DFT results

Q: What does r²SCAN give for ZrTiN2 (11-20) (R-3m) (9.3 Å thin film) (remark: doubtful)?
A: The electronic DOS in a window of about ±0.2 eV centered on the Fermi energy is 0.362 states/eV per atom.